DFT results

Formula & Symmetry & System & Method & Remark & Electron effective mass [m_e] \\
\hline
BaBrP & Cc & - & r²SCAN & doubtful & 0.27 \\
ordered BeI$_{0.25}$Br$_{1.5}$Cl$_{0.25}$ & Pm & 1/1 superlattice & rev-vdW-DF2 & - & 0.47 \\
2H-Se$_2$W & P6$_3$/mmc & - & rev-vdW-DF2 & - & 0.50 \\
ordered Cd$_{0.5}$Zn$_{0.5}$Te$_{0.25}$Se$_{0.5}$S$_{0.25}$ & R3m & 1/1 superlattice & DFT-LDA & doubtful: the gap is so narrow that the bands may be inverted & 0.06 \\
ordered MgTe$_{0.5}$Se$_{0.5}$ & P4/nmm & 2/2 superlattice & GGA-PBE & - & 0.25 \\
ordered ZnSe$_{0.5}$Te$_{0.25}$S$_{0.25}$ & Pm & 2/2 superlattice & optB88-vdW & - & 0.09 \\
Ba$_2$BrCuO$_2$ & R$\bar{3}$m & - & PBE+D3(BJ) & - & 0.91 \\
BaSrO4 & P4/mmm & 1 + 1 superlattice & GGA-PBE & - & 0.60 \\